[transition-state theory on rev-vdW-DF2//r2SCAN+rVV10] otherwise H-covered Ge(001)-2×1, reaction Br* + H* → HBr(g) (recombinative desorption) at the two atoms of one dimer (Ge-Br and Ge-H), 2.56 nm² cell (remark: r2SCAN+rVV10 missed its lab check on barriers; the products lie above the transition state; the saddle may be that of another motion): log10(k/s⁻¹) at 300 °C = 0.3, log10(k/s⁻¹) at 400 °C = 2.4, log10(k/s⁻¹) at 500 °C = 3.9
[transition-state theory on ωB97M-V//r2SCAN+rVV10] Si(100)-(2×1), with one H on each dimer atom, etch step (*Si)2(*SiH)SiH + H2O(g) + NH3(g) → (*Si)2(*SiH)Si(OH) + H2(g) + NH3(g) (H2O replacing H, with NH3 as the proton's relay), 1.18 nm² cell (remark: r2SCAN+rVV10 missed its lab check on barriers; the saddle may be that of another motion): log10 of the first-order rate constant in s⁻¹ for reaction of the adsorbed reactant at 25 °C = -4.6, log10 of the first-order rate constant in s⁻¹ for reaction of the adsorbed reactant at 250 °C = 1.8, log10 of the first-order rate constant in s⁻¹ for reaction of the adsorbed reactant at 600 °C = 5.2
[transition-state theory on HSE06-D3(BJ)//r2SCAN+rVV10] hydroxylated TiO2 (anatase) (001), 4.7 terminal OH/nm^2, reaction O-H* + (O)2TiCl2* → (O)3TiCl* + HCl (later ligand exchange; following O-H* + TiCl4 → O-TiCl3* + HCl and then O-H* + O-TiCl3* → (O)2TiCl2* + HCl; the grafted Ti is bonded to two O of the surface), 1.28 nm² surface cell (remark: r2SCAN+rVV10 missed its lab check on barriers; may be largely strain): log10(k/s⁻¹) at 100 °C = -4.9, log10(k/s⁻¹) at 200 °C = -1.5, log10(k/s⁻¹) at 300 °C = 0.8, log10(k/s⁻¹) at 400 °C = 2.4
[transition-state theory on HSE06-D3(BJ)//r2SCAN+rVV10] 2×1-reconstructed Si(001), otherwise H-terminated, reaction GeH4(g) → GeH3* + H* (dissociative adsorption; GeH3 goes to the Ge atom and H to the Si atom) at the two atoms of one dimer (bare Si and bare Ge), 2.36 nm² surface cell (remark: r2SCAN+rVV10 missed its lab check on barriers): log₁₀ of the first-order rate constant for reaction from the adsorbed state, in s⁻¹, at 800 °C = 10.5, log₁₀ of the first-order rate constant for reaction from the adsorbed state, in s⁻¹, at 1000 °C = 10.8